Computed values

LDA+U gives a sheet of NiTiO2Br2 (Pmm2) (2 layers) a net magnetic moment μ of 0.33 μB/atom.

DFT-PBEsol gives the (112̄0) facet of hexagonal CoCu (P6̄m2) (slab thickness = 6.1 Å) a net magnetic moment μ of 0.87 μB/atom.

rVV10+U predicts that a slab model of the (001) surface of cobalt(II) oxide (≈12 Å thick, Co → Mn substitution at the outermost Co sites) has a net magnetic moment μ of 1.79 μB/atom.

WC gives a slab model of the (111) surface of MnNi₃ (≈8 Å thick, Ni → Co substitution at the outermost Ni sites) a net magnetic moment μ of 1.65 μB/atom.

WC gives cubic triiron silicide (Fm3̄m) a net magnetic moment μ of 1.25 μB/atom. When Fe3Si (Fm-3m) is measured, the saturation moment per atom is 1.27 μB (D0_3, 6.5 K, bulk, prepared at 800 C).

DFT-PBE predicts that the (110) facet of B2 CoTi (slab thickness = 6.3 Å) has a net magnetic moment μ of 0.03 μB/atom.

PBE+D3(BJ) gives an atomically thin sheet of rhombohedral TiPS₃ (R3̄) (2 ML) (remark: doubtful) a net magnetic moment μ of 0.13 μB/atom.

DFT (LDA) gives a slab model of the (100) surface of lithium iron arsenide (~8 Å thick) a net magnetic moment μ of 0.47 μB/atom.

DFT (LDA) predicts that a slab model of the (001) surface of Fe₂CoO₃ (~13 Å thick) has a net magnetic moment μ of 1.80 μB/atom.

DFT-PBE predicts that GdFe2Sb2 (I4/mmm) has a net magnetic moment μ of 2.48 μB/atom.

WC predicts that the (001) facet of rutile vanadium dioxide (slab thickness = 7.1 Å) has a net magnetic moment μ of 0.20 μB/atom.

DFT-PBE predicts that a slab model of the (001) surface of titanium monoselenide (≈9 Å thick, Se → S substitution at the outermost Se sites) has a net magnetic moment μ of 0.30 μB/atom.

DFT (LDA) gives cubic Co₄Al₃Fe (Im3̄m) a net magnetic moment μ of 0.62 μB/atom.

rev-vdW-DF2 predicts that an atomically thin sheet of orthorhombic CrTaSe₄ (Pmn2₁) (1 layer thick) has a net magnetic moment μ of 0.43 μB/atom.

DFT (LDA) predicts that the (100) facet of tetragonal LiMnAs (P4/nmm) (slab thickness = 3.8 Å) (remark: not the ground state) has a net magnetic moment μ of 1.03 μB/atom.

LDA (VWN) predicts that CdI2-type iron(II) iodide (remark: not the ground state) has a net magnetic moment μ of 1.33 μB/atom.